{"compound": "HfPtSSe3", "space_group": "Pm", "method": "DFT (LDA)", "cell volume per atom [Å³ per atom]": 21}